DFT results

formula & symmetry & method & remark & formation energy per atom [eV/atom] \\
\hline
Mo$_3$TaSe$_8$ & Pmm2 & DFT-LDA & doubtful: it includes the strain energy of another functional's geometry & -0.74 \\
Al$_3$PtY$_3$Si$_2$ & P-62m & PET-OMAD-S (machine-learned potential) & - & -0.93 \\
Ga$_4$InP$_3$NSb & Cm & PET-OMat-S (machine-learned potential) & - & -0.19 \\
Zr$_5$Te$_4$ & I4/m & HSE & doubtful: it includes the strain energy of another functional's geometry & -0.99 \\